Computed values

Calculations on Ti2Si3C5 in Imm2 with HSE06 (remark: doubtful: it includes the strain energy of another functional's geometry) yield a formation energy per atom of -0.21 eV per atom.

Calculations on the hafnium platinum silicide HfPt6Si4 in #187 with r2SCAN+SOC yield a formation energy per atom of -0.74 eV per atom.

Calculations on the sodium europium bismuth sulfide Na3EuBi2S6 in #12 with PET-OMat-S (machine-learned potential) yield a formation energy per atom of -1.03 eV per atom.

Calculations on Hg2Cs4PAs in #187 with TM (remark: doubtful: it includes the strain energy of another functional's geometry) yield a formation energy per atom of -0.16 eV per atom.